{"formula": "BiMn2O5", "sg": "Pbam", "xc": "DFT (PBE)", "orientation-averaged shear modulus G [GPa]": 68.0, "polycrystalline Young's modulus E [GPa]": 175, "aggregate Poisson's ratio": 0.283, "elastic stiffness constant C11 [GPa]": 154, "elastic stiffness constant C12 [GPa]": 99.7, "elastic stiffness constant C13 [GPa]": 78.0}
{"formula": "gadolinium orthoaluminate perovskite", "sg": "Pnma", "xc": "r2SCAN0", "remark": "in its own antiferromagnetic order", "net spin moment [Bohr magnetons per atom]": 0.00}